Q: What does SevenNet-0+D3(BJ) (machine-learned potential) give for Mg6S5Se (No. 12)?
A: The lowest Γ-point phonon frequency excluding acoustic modes (imaginary reported as negative) is 121.7 1/cm.

Task: estimate the EAM (force field) result for AgCuAl (I4mm) (remark: doubtful: it relaxed to a cell whose proportions differ from the given one's by over 8%).
Answer: lowest Γ-point phonon frequency excluding acoustic modes (imaginary reported as negative) 149.8 1/cm

Task: estimate the EAM (force field) result for Zr4Mg3 (No. 176).
Answer: lowest Γ-point phonon frequency excluding acoustic modes (imaginary reported as negative) 93.79 1/cm

Q: What does MACE-MPA-0+D3(BJ) (machine-learned potential) give for ScBiO4 (P2/c)?
A: The lowest Γ-point phonon frequency excluding acoustic modes (imaginary reported as negative) is 100.0 1/cm.

Task: estimate the DFT-PBEsol result for MoVTi2C4 (No. 160).
Answer: lowest Γ-point phonon frequency excluding acoustic modes (imaginary reported as negative) 120.2 1/cm

Q: What does DFT-PBEsol give for CsCO3 (R-3c)?
A: The lowest Γ-point phonon frequency excluding acoustic modes (imaginary reported as negative) is 17.82 1/cm.

Task: estimate the PET-OMAD-S (machine-learned potential) result for OsRuTe4 (No. 10).
Answer: lowest Γ-point phonon frequency excluding acoustic modes (imaginary reported as negative) 89.10 1/cm

Task: estimate the PET-OMat-S (machine-learned potential) result for CuRu6Ta5 (No. 71).
Answer: lowest Γ-point phonon frequency excluding acoustic modes (imaginary reported as negative) 70.51 1/cm

Task: estimate the DFT-r2SCAN result for Au6AgIn2 (P42/mnm).
Answer: lowest Γ-point phonon frequency excluding acoustic modes (imaginary reported as negative) 32.99 1/cm

Task: estimate the PET-OMat-S (machine-learned potential) result for Sc6Te3SeS2 (No. 12).
Answer: lowest Γ-point phonon frequency excluding acoustic modes (imaginary reported as negative) 77.14 1/cm

Task: estimate the DFT-PBEsol result for CoRhRu (No. 107).
Answer: lowest Γ-point phonon frequency excluding acoustic modes (imaginary reported as negative) 160.1 1/cm

Task: estimate the PET-MAD-S 1.6 (machine-learned potential) result for ZnCd2SeTe2 (No. 119).
Answer: lowest Γ-point phonon frequency excluding acoustic modes (imaginary reported as negative) 44.17 1/cm

Task: estimate the PET-OMat-S (machine-learned potential) result for HgCu2SiS3Se (No. 8).
Answer: lowest Γ-point phonon frequency excluding acoustic modes (imaginary reported as negative) 37.82 1/cm

Task: estimate the rev-vdW-DF2 result for SiSTe (No. 14).
Answer: lowest Γ-point phonon frequency excluding acoustic modes (imaginary reported as negative) 41.84 1/cm

Task: estimate the MACE-MPA-0 (machine-learned potential) result for Ga2Zn5La (No. 71).
Answer: lowest Γ-point phonon frequency excluding acoustic modes (imaginary reported as negative) 20.64 1/cm

Task: estimate the SevenNet-0 (machine-learned potential) result for PtCo5Mn6 (No. 71).
Answer: lowest Γ-point phonon frequency excluding acoustic modes (imaginary reported as negative) 53.09 1/cm

Task: estimate the rVV10 result for MgSb2F8 (No. 12).
Answer: lowest Γ-point phonon frequency excluding acoustic modes (imaginary reported as negative) 84.25 1/cm

Q: What does PET-OMat-S (machine-learned potential) give for LaRh4Sn6 (I-42m)?
A: The lowest Γ-point phonon frequency excluding acoustic modes (imaginary reported as negative) is 55.66 1/cm.

Q: What does DFT-PBEsol give for SrPt2In2 (C2/m)?
A: The lowest Γ-point phonon frequency excluding acoustic modes (imaginary reported as negative) is 70.52 1/cm.

Task: estimate the DFT-PBEsol result for Ni2PtCo3Fe4 (No. 38).
Answer: lowest Γ-point phonon frequency excluding acoustic modes (imaginary reported as negative) 104.0 1/cm

Q: What does CHGNet 0.3.0 (machine-learned potential) give for WRuO5 (No. 51)?
A: The lowest Γ-point phonon frequency excluding acoustic modes (imaginary reported as negative) is 16.53 1/cm.

Q: What does SevenNet-l3i5 (machine-learned potential) give for Ni2Co3Rh (No. 156)?
A: The lowest Γ-point phonon frequency excluding acoustic modes (imaginary reported as negative) is 57.72 1/cm.

Q: What does PET-OMAD-S (machine-learned potential) give for CuW4Ta5 (No. 123)?
A: The lowest Γ-point phonon frequency excluding acoustic modes (imaginary reported as negative) is 41.54 1/cm.

Q: What does DFT-PBEsol give for La3NPSb (No. 11)?
A: The lowest Γ-point phonon frequency excluding acoustic modes (imaginary reported as negative) is 46.81 1/cm.